Calculated properties

Sr2Mo3O8 (No. 186)
functional: r²SCAN+U
four-phonon contribution to the total scattering rate of heat-carrying phonons at 300 K (BTE, r2SCAN+U): 2.3 %
Δκ_lat/κ_lat on full isotopic enrichment of every element (r2SCAN+U, 300 K): 1.0 %

pseudobrookite-type Sc2TiO5
functional: r²SCAN+U+rVV10
magnetic moment per atom: 0.00 μB/atom

ordered Mg0.2Zn0.8Ag (No. 123)
functional: r2SCAN
ρ: 8.57 g/cc
signed distance to the hull of all other phases (positive above): 16 meV per atom
cohesive energy Ec: 2.26 eV atom⁻¹
DOS at EF: 0.23 per eV per atom

Pt2Cu5 (No. 12)
functional: r2SCAN
average volume per atom: 12.7 Å³ per atom

YFe2Ge2 (No. 139)
functional: r2SCAN
magnetic moment per atom: 1.06 μB/atom

Ba3ZnO4 (No. 167)
functional: r2SCAN
ρ: 6.03 g/cc
signed distance to the hull of all other phases (positive above): 27 meV per atom
cohesive energy Ec: 4.87 eV atom⁻¹

ScPaS4 (R-3m)
functional: r²SCANh
remark: without LO-TO splitting
highest-frequency Γ mode without LO–TO splitting: 319 cm-1

Cu3TaTe2Se2 (Cmm2), temperature: 600, bands: hse06, doping: 19
functional: Boltzmann transport at a constant relaxation time (r²SCAN's bands fitted to HSE06's, with spin-orbit coupling)
thermopower at 600 K for 10¹⁹ cm⁻³ hole doping within the constant scattering time approximation: 296 uV/K
conductivity effective mass m*c for 10¹⁹ cm⁻³ p-type doping at 600 K: 0.54 m_0
Nv*K* (p-type, 10¹⁹ cm⁻³, 600 K): 0.9
maximum p-type power factor at 600 K (τ = 10 fs): 12.2 μW/(cm K²)
maximum p-type power factor along the best axis at 600 K (τ = 10 fs): 34.0 μW/(cm K²)
p-type power factor anisotropy at 600 K (best-axis peak over worst-axis value at the same doping): 3.4

hcp Dy (P63/mmc), (10-12) surface
functional: r2SCAN
surface energy σ: 1.12 J/m^2

Ni5Ir (No. 12)
functional: r2SCAN
maximum atomic magnetic moment μ_max: 0.91 Bohr magnetons
magnetization: 0.83 T
magnitude of the spin polarisation P at the Fermi energy: 71 %
E(lowest non-FM order) − E(FM): 54 meV per magnetic atom

ScSb3S6 (No. 148), carriers: electrons, level: amset-hse06, length: 25, thickness: 8, oxide: 2, gates: 2, supply: 1.5, off: -16, permittivity: 34.1
functional: HSE06
electron mobility along the channel: 5.9 cm²/(V s)
polar optical phonon scattering rate of channel electrons: 166.6 per ps

AuSiP (R3m)
functional: HSE06
computed band-gap energy: 1.38 eV